Crystal	Symmetry	System	Functional	D(E) averaged from about 0.4 eV below to about 0.4 eV above E_F [states/eV per atom]
Ba₂FeCu₃Ga₁₀	Cm	under 7.5 GPa	LDA	0.367
HfZr₂TiTe₈	P2/m	-	TM	0.372
Sr₃Ag₂Zn₂P₄	P3̄m1	-	HSE06	0.024
Cd3HfRh8	P3m1	-	r2SCAN	0.710